Within r2SCAN+rVV10, V₄SiAs₄ [Pmmn, orthorhombic] is found to have a largest atomic moment of 1.00 μB, a magnetisation of 0.00 T, a size of the spin polarisation at Fermi level of 0.00 % and a lead of parallel spins over the best other order of -15 meV per magnetic atom.